DFT results

## tetragonal AlBSb₂ in I-42d
HSEsol results
remark: doubtful: it includes the strain energy of another functional's geometry
energy of mixing from AlSb and BSb in the P42/mnm structure: 198.2 meV/atom